Ag2B2S3Se (C2), As substituting for S (site 2 of 2), 1 in 12 by DFT (r2SCAN) -> substitution energy 1.6 eV
IrRh₅Al₈ (P2/m) by DFT-PBEsol -> calculated band gap 0.0 eV